{"formula": "Sr7Cu16ZnO24", "sg": "Pmm2", "xc": "r²SCAN+U", "energy of formation [eV/atom]": -1.5}
{"formula": "MnB31N32", "sg": "No. 215", "xc": "r²SCAN", "energy of formation [eV/atom]": -1.2}
{"formula": "Ta5SeS", "sg": "P4/nmm", "xc": "r²SCAN+D4", "energy of formation [eV/atom]": -0.5}
{"formula": "CsGa2Ta8Te8", "sg": "No. 83", "xc": "r²SCAN", "energy of formation [eV/atom]": -0.5}
{"formula": "Cu2CdSiTe4", "sg": "No. 31", "xc": "r²SCAN", "energy of formation [eV/atom]": -0.2}
{"formula": "nickel orthovanadate (Ni3V2O8)", "sg": "No. 166", "xc": "r²SCAN+U", "energy of formation [eV/atom]": -1.9}
{"formula": "ScTi2TaC4", "sg": "No. 166", "xc": "r²SCAN", "energy of formation [eV/atom]": -0.8}
{"formula": "Ta3C2", "sg": "R-3c", "xc": "r²SCAN", "energy of formation [eV/atom]": -0.6}
{"formula": "Mg11RuW12O48", "sg": "No. 3", "xc": "r²SCANh", "energy of formation [eV/atom]": -2.5}
{"formula": "AgCu2TaTe4", "sg": "No. 111", "xc": "r²SCAN+rVV10", "energy of formation [eV/atom]": -0.3}
{"formula": "HfIr5Ga2", "sg": "No. 139", "xc": "r²SCAN", "energy of formation [eV/atom]": -0.6}
{"formula": "Ac3BiO", "sg": "No. 221", "xc": "r²SCAN+rVV10", "energy of formation [eV/atom]": -1.5}
{"formula": "PbHg2Sc3Hf3N5", "sg": "No. 156", "xc": "PBEsol", "energy of formation [eV/atom]": -1.5}
{"formula": "potassium dititanate (K2Ti2O5)", "sg": "No. 55", "xc": "r²SCAN", "energy of formation [eV/atom]": -2.9}
{"formula": "Ti3Cd2B4", "sg": "P-3m1", "xc": "PBEsol", "energy of formation [eV/atom]": -0.8}
{"formula": "MgNi8Pt19Ag8", "sg": "No. 164", "xc": "r²SCAN", "energy of formation [eV/atom]": -0.1}